Calculated properties

Task: estimate the r2SCAN result for Li5In (C2/m).
Answer: formation energy -0.22 eV per atom

Task: estimate the HSEsol result for Cu₂SiSe₃ (Cmc2₁, No. 36).
Answer: formation energy -0.43 eV per atom

Task: estimate the PBEsol result for Cs₂WO₃Te (C2/m, No. 12).
Answer: formation energy -1.77 eV per atom

Task: estimate the r2SCAN result for ilmenite-type NaMgCl₃.
Answer: formation energy -2.13 eV per atom

Q: What does PBE give for Cs₂AgAu (Amm2, No. 38)?
A: The formation energy is -0.16 eV per atom.

Task: estimate the r2SCAN+rVV10 result for MgPdTe (F4̄3m, No. 216).
Answer: formation energy -0.73 eV per atom

Task: estimate the r2SCAN result for NpAu₂Ge₂ (I4/mmm, No. 139).
Answer: formation energy -0.40 eV per atom

Q: What does r2SCAN give for Ca₆Cu₂Sn₇ (C2/m, No. 12)?
A: The formation energy is -0.62 eV per atom.